First-principles data

compound  symmetry  system  method  mean density of states in a window of roughly ±0.2 eV centred on EF [states/eV per atom]  electron spin polarization in an energy window around EF [%]  largest atomic spin magnetic moment [μB]  total energy per atom referenced to zero strain [meV per atom]  σ (uniaxial, tension positive) [GPa]
MnFe6Pt  P4/mmm  +0.5% uniaxial strain along [110]  DFT (PBEsol)  1.071  17.49  2.408  0.107  0.781